DFT results

At the hybrid DFT (HSE06) level, the point defect Cᵢ in luzonite Ga₀.₇₅Al₀.₂₅As (P4̄3m, no. 215) (alloy with an ordered atomic arrangement) shows a distance from the C atom to its nearest neighbour, As (charge +1) of 1.79 Å, a distance from the C atom to its nearest neighbour, As (charge 0) of 1.84 Å, a distance from the C atom to its nearest neighbour, As (charge -1) of 1.91 Å and a distance from the C atom to its nearest neighbour, Ga (charge -2) of 1.96 Å.